Calculated properties

compound & space group & theory & remark & result \\
\hline
Ni2LaB2 & I4/mmm, no. 139 & r2SCAN & - & E_surf for the lowest-energy termination of the most easily formed face 0.48 J m-2; work function ϕ of the energetically favoured termination of the easiest-to-form crystal face 2.94 eV \\
(110) Cu2GeTeS2 surface & Cc, no. 9 & r2SCAN & - & specific surface energy 0.4 J m-2 \\
BaAl2O7B2 & R32, no. 155 & r²SCAN+U ΔSCF, scaled to measurement & - & estimated energy of the first Ce³⁺ 4f–5d absorption band 4.26 eV \\
(051) V4CaO6 surface & P21/m, no. 11 & r²SCAN+U & with the NH3 split & Ead of NH3 on a metal(loid) cation -1.93 eV \\
WMgSrBaO6 & F-43m, no. 216 & r2SCAN & - & average volume per atom 13 Å³ per atom \\
Cd4HgO5 & I4/m, no. 87 & r2SCAN & - & lowest E_f (antisite pair) 0.03 eV \\
Ga3CuEr2 & P3m1, no. 156 & r2SCAN & - & modulus of elasticity in shear 63 GPa; Young modulus 152 GPa \\
SnNi2Sc2 & P4/mbm, no. 127 & r²SCAN+rVV10 & - & D_calc 6.51 g/cm^3; formation energy ΔEcp relative to the most competing phases 11 meV per atom; energy of cohesion 4.95 eV atom⁻¹; electronic density of states at the Fermi level N(EF) 0.70 per eV per atom \\
SrMg2Bi2 & P-3m1 & r2SCAN & - & average volume per atom 32 Å³ per atom \\
HgBiO3 & R-3c, no. 167 & r²SCAN+rVV10 & - & calculated VBM–CBM gap 0.0 eV \\
In2CdAu2 & P63/mmc, no. 194 & r2SCAN & - & formation enthalpy -0.2 eV atom⁻¹ \\
Mn3Al2Ge & Cmmm & r2SCAN & - & average volume per atom 14 Å³ per atom \\